## adsorbate-free α-Al2O3(0001), ordered monolayer of the thiol C12H26S (R-SH → RS* + H*, R = dodecyl, H* on a surface anion), 3.41 molecules per nm², 2 per cell
BEEF-vdW on rev-vdW-DF2 geometries results
remark: not checked against measurements
reaction energy per molecule (from the uncoated surface and the gas, negative if favourable): -2.01 eV

## clean Cu(111), ordered monolayer of the carboxylic acid C12H25NO2 (R-COOH → RCOO* + ½ H2, R = 11-aminoundecyl), 5.21 molecules per nm², 2 per cell
optB88-vdW on rev-vdW-DF2 geometries results
remark: not checked against measurements
reaction energy per molecule (from the uncoated surface and the gas, negative if favourable): -2.04 eV

## clean Ru(0001), ordered monolayer of the thiol C10H5F17S (R-SH → RS* + ½ H2, R = 1H,1H,2H,2H-perfluorodecyl), 2.27 molecules per nm², 1 per cell
optB88-vdW on rev-vdW-DF2 geometries results
remark: not checked against measurements
reaction energy per molecule (from the uncoated surface and the gas, negative if favourable): -3.10 eV